Computed values

| Formula | Symmetry | Case | Functional | Remark | Result |
|---|---|---|---|---|---|
| wurtzite GaN | P63mc, hexagonal | Au_i defect, charge +1 | r2SCAN | - | QTAIM charge of a single Ga atom 1.2 Å away from the defect centre 1.49 e; N Bader charge averaged over 2 atoms of the type with the lower signed value among 2 types 2.2 Å from the defect center -1.58 e; Bader charge of one N atom 2.2 Å from the defect center (higher value of the 2 types at that distance) -1.44 e; QTAIM charge of a single N atom 2.7 Å away from the defect centre -1.44 e; QTAIM charge of a single N atom 3.0 Å away from the defect centre -1.66 e; QTAIM charge of a single Ga atom 3.1 Å away from the defect centre 1.62 e |
| zinc-blende GaP | - | V_P defect, charge -3, atom: Ga with 3 P at 2.42 to 2.57 Å and 2 Ga at 2.84 Å, 1.8 Å from the defect | r2SCAN | metastable, as the same atoms form a lower defect; the vacancy's electrons may be shared out unevenly | QTAIM atomic charge of Ga in the ground state 0.46 e; change in Ga Bader charge relative to the perfect crystal -0.34 e |
| zinc-blende GaAs | F-43m, cubic | Sn_Ga–V_As complex, charge +2, atom: Ga with 3 As at 2.40 Å, 2.9 Å from the defect | r2SCAN | - | QTAIM atomic charge of Ga in the ground state 0.61 e; change in Ga Bader charge relative to the perfect crystal -0.06 e |
| Os | P63/mmc | Ga migration by the vacancy mechanism, on Os's site, paired with a vacancy of Os | r2SCAN | - | gallium Bader net charge in the minimum-energy state 0.61 e; magnetic moment of the gallium atom in the minimum-energy configuration 0 μ_B; relaxation volume Ω_rel of the lowest-energy state -3.5 Å^3; shortest Ga–Os interatomic distance in the most stable configuration 2.65 angstrom |
| CuAu-I ordered InGaAs2 | P-4m2 | Si on Ga's site next to Zn on Ga's site, In and Ga in alternate (001) planes (the real alloy is mostly random), charge 0 | r2SCAN | - | 2-atom average of the Ga net atomic charge (Bader) at 4.6 Å from the defect center 0.68 e; 2-atom average of the In net atomic charge (Bader) at 5.5 Å from the defect center 0.70 e; QTAIM charge of a single Ga atom 6.2 Å away from the defect centre 0.68 e |
| tetragonal Al3Nb | I4/mmm, tetragonal | Ga_Al defect, the lowest of the inequivalent sites | r2SCAN | - | Ga Bader charge -0.58 e; Ga site moment, m(Ga) 0 μ_B; Ω_rel 0.0 Å^3; closest Ga-Nb contact 2.70 angstrom; closest Ga-Al contact 2.88 angstrom |